Calculated properties

## MgZn5CdO7 [Cm]
AM05 results
remark: doubtful: it includes the strain energy of another functional's geometry
ΔH_mix relative to MgZn6O7 (Imm2) and MgCd6O7 (Imm2): 7.753 meV/atom